Computed values

Compound	Space group	System	Functional	Remark	Result
La2Ni8PtSi	Immm, #71	-	PBEsol	-	bulk modulus 162 GPa
PdTa2	I4/mmm, #139	-	PBEsol	-	V/N 16.5 Å^3/atom
BaMg2Sb2	I4/mmm	-	PBEsol	-	formation energy per atom -0.75 eV per atom
Cs4Au2SbAs	Amm2	-	HSE06	-	formation energy per atom -0.55 eV per atom
CTaZr	P31m, #157	in the unit cell of TaNbC	r2SCAN	-	near-Fermi-level density of states (DOS, window half-width ≈ 0.2 eV) 0.569 states/eV per atom
Cd4SSe2Te	P4/mmm, #123	-	LDA	doubtful: it includes the strain energy of another functional's geometry	formation energy per atom -0.39 eV per atom
WTi2S5Te	P3m1	-	rVV10	-	ρ 5.159 g/cm^3; avg. NN distance rNN 2.490 Å; lattice parameter a 3.352 Å; cell parameter along the c axis 18.77 Å; ⟨d⟩ from the Ti site to its 6 NNs 2.537 Å
AlIn2N6Sc3	P-3m1, #164	-	r2SCAN	without LO-TO splitting	highest Γ-point phonon frequency 689 cm-1